r²SCAN predicts that an O1 Sc1 Ti1(110) slab (space group No. 129) (remark: on (110), next to Sc and Ti) has an energy of NH3's fragments side by side in r2SCAN of -2.68 eV.
r²SCAN predicts that a Ba1 Ce2 O4(001) slab (space group No. 62) (remark: on (001), N next to Ba, H to O) has an energy of NH3's fragments side by side in r2SCAN of -0.38 eV.
r²SCAN gives an Al1 Ca3 O1(100) slab (space group No. 221) (remark: on the Ca2O side of (100), N next to Ca, H to O) an energy of NH3's fragments side by side in r2SCAN of -0.38 eV.
r²SCAN predicts that a B2 Co2 Zr1(001) slab (space group No. 139) (remark: on the B side of (001), next to B and Co) has an energy of NH3's fragments side by side in r2SCAN of -1.16 eV.